| Compound | Symmetry | System | Method | Remark | Formation energy [eV per atom] |
|---|---|---|---|---|---|
| Hf2Nb4B4C | C2 | - | PET-OMat-S (machine-learned potential) | - | -0.58 |
| WMo2S3Se3 | Cm | freestanding sheet, 1 ML | LAK | doubtful: it includes the strain energy of another functional's geometry | -0.74 |
| NiSO | R3m | - | PBE+D2 | doubtful: it includes the strain energy of another functional's geometry | -0.34 |
| ordered W0.5Mo0.5O3 | Cmm2 | - | PBE | doubtful: it includes the strain energy of another functional's geometry | -2.07 |